[r²SCAN + Kubo-Greenwood on PBEsol geometries] niobium disilicide (NbSi2) in P6222, vacancies created by randomly removing Nb atoms, c = 3.2/100 per lattice site, or 10% relative to Nb sites only, static ions, directional average (remark: not checked against measurements): residual resistivity ρ0 = 170 μΩ-cm, residual resistivity per unit defect concentration = 54 μΩ cm per % of sites
[RPBE on r²SCAN geometries] Ta4N5 (tantalum nitride) in I4/m, Cu dopant on a N site (Cu_N), most favorable crystallographically distinct site, rich conditions limited only by the pure elements or spontaneous vacancies, no other intermetallics or compounds included (remark: not checked against measurements): solution energy of Cu under Ta-rich conditions, relative to bulk Cu = 1.65 eV, solution energy of Cu under N-rich conditions, relative to bulk Cu = 3.06 eV
[r²SCAN+rVV10] hydroxylated monoclinic HfO2(-111), with 2.3 terminal OH and 2.3 bridging OH per nm², surface Hf atom (bonded to 6 O, and to O of the adsorbate; 1.8 Å below the adsorbate-free surface's top heavy atom) beside intact adsorbed tBuCOOH, coverage 0.76 per nm² (remark: at best metastable, as a reacted form is lower): d_min(Hf–O) = 2.08 angstrom, largest bond length d(Hf–O) = 2.26 angstrom, bond length between surface Hf and adsorbate O = 2.21 angstrom
[RPBE on r²SCAN+rVV10 geometries] one indium atom on an unsupported 1T-HfSe2 monolayer with two selenium vacancies, one on each side, at the closest possible distance (remark: the same calculation in r2SCAN+rVV10 missed its lab check; the empty opening is metastable): binding energy at the most stable site, relative to the free atom (positive = bound) = 1.72 eV, energy relative to an adatom on the pristine sheet at its deepest site = -0.02 eV